{"compound": "Be5ZnO6", "space_group": "Cm", "system": "-1% biaxial strain in the (001) plane", "method": "PBE", "elastic strain energy [meV per atom]": 2.255, "avg. in-plane stress (+ = tension) [GPa]": -4.351}
{"compound": "wurtzite CuI", "space_group": "P63mc", "system": "+1.6% uniaxial strain along [0001], other dimensions held", "method": "PBE", "elastic strain energy [meV per atom]": 1.425, "axial stress under uniaxial loading (tensile positive) [GPa]": 1.128}
{"compound": "ordered Mg0.5Zn0.5F2", "space_group": "P-421m", "system": "+3% biaxial strain in the (001) plane", "method": "PBE", "elastic strain energy [meV per atom]": 8.014, "avg. in-plane stress (+ = tension) [GPa]": 3.912}
{"compound": "RuNi2Si6", "space_group": "P-3m1", "system": "+4.5% shear strain between [11-20] and [1-100]", "method": "PET-OMat-S (machine-learned potential)", "elastic strain energy [meV per atom]": 2.483, "shearing stress (τ) [GPa]": 1.255}
{"compound": "ordered Ta0.75Nb0.25Co2", "space_group": "R3m", "system": "-1.5% biaxial strain in the (0001) plane", "method": "PBE", "remark": "doubtful", "elastic strain energy [meV per atom]": 8.896}
{"compound": "Ag6InSn", "space_group": "P4/mmm", "system": "+2% biaxial strain in the (100) plane, other dimensions held", "method": "PBE", "elastic strain energy [meV per atom]": 7.233, "avg. in-plane stress (+ = tension) [GPa]": 2.856}
{"compound": "W8SiCN6", "space_group": "Fmm2", "system": "-1% uniaxial strain along [100]", "method": "PET-MAD-S 1.6 (machine-learned potential)", "elastic strain energy [meV per atom]": 1.443, "axial stress under uniaxial loading (tensile positive) [GPa]": -4.222}
{"compound": "TlAlSSe", "space_group": "R3m", "system": "+2.25% biaxial strain in the (0001) plane", "method": "PET-OMat-S (machine-learned potential)", "elastic strain energy [meV per atom]": 6.899, "avg. in-plane stress (+ = tension) [GPa]": 2.159}